Computed values

Within r2SCAN on HSE06 geometries, N on O's site next to interstitial H in θ-Al2O3 (C2/m) (charge -1, spin 1/2, on the O site with 3 Al at a mean 1.83 Å, about Cs symmetry, nucleus: O with 3 Al at 1.79 to 1.86 Å, 2.39 Å from the atom with the most spin, mean of 2 alike) (remark: this charge is never the stable one) is found to have an electric quadrupole interaction constant eQV_zz/h of O-17 of 2.79 MHz and a net unpaired spin inside the atomic Voronoi polyhedron of 0.036 electrons. Within r2SCAN on HSE06 geometries, a Ti-on-Hf substitution in ferroelectric orthorhombic HfO2 (charge -2, spin 1, about C1 symmetry, nucleus: O with 3 Hf at 2.03 to 2.14 Å, 3.55 Å from the atom with the most spin) (remark: the electron may be partly the host's own) is found to have an electric quadrupole interaction constant eQV_zz/h of O-17 of 1.44 MHz and a net unpaired spin inside the atomic Voronoi polyhedron of 0.014 electrons.